Calculated properties

PBEsol on r2SCAN+rVV10 geometries predicts that a free-standing (101) film of 8 cation layers cut from polar orthorhombic (Pca21) HfO2 (polar axis c, with 3 HF taken up on each face per 36 Å² cell) (remark: not checked against measurements; includes the effect of the field from its faces' net charge; it may have no barrier to the lower form; only metastable) has an excess energy per surface area (mean of both faces, relative to the crystal and free HF at 0 K) of -0.481 J/m², an energy relative to the bulk monoclinic (P21/c) phase and free HF at 0 K of -76.5 meV per cation and an energy change from the bare film (per HF taken up, negative if favorable) of -1.856 eV. r2SCAN+rVV10 gives a slab model of the orthorhombic Pbcn ZrO₂ (100) surface (free-standing, 2 cation layers) (indices defined for lattice constants 5.0, 5.6, 5.2 Å, nothing adsorbed) (remark: not checked against measurements; the Pbcn crystal isn't quite a minimum; the film left that phase as it relaxed, and what it became depends on the search) an excess energy per surface area (mean of both faces, relative to the crystal) of 1.445 J/m², an energy relative to the bulk monoclinic (P21/c) phase of 1454.7 meV per cation and a magnitude of the difference between its faces' vacuum levels of 0.00 eV.